Computed values

low-cristobalite SiO2(101) (single-silanol coverage: 4.9 nm⁻²), band of the antisymmetric Si-O stretch of O bonded to two Si (one mode per cell) at the reacting site before the step O-SiMe3* + MoO2Cl2 → O-MoO2Cl* + SiMe3Cl (earlier: SiMe3(NMe2) binds at O-H and loses NMe2 as HNMe2), 1.6 nm² per periodic cell
functional: rev-vdW-DF2
remark: not checked against measurements
infrared intensity (per cell, field normal to the surface): 340 km/mol

Si(111) with each topmost Si atom capped by a single OH group, band of the Si-O stretch of OH bonded to Si (the higher in wavenumber of 2 such; one mode per cell) at the reacting site before the step O-H* + HfCl4 → O-HfCl3* + HCl, 1.2 nm² per periodic cell
functional: DFT-PBEsol
remark: not checked against measurements; an idealized termination; rough, from few k-points
infrared intensity (per cell, summed over both in-plane directions): 63 km/mol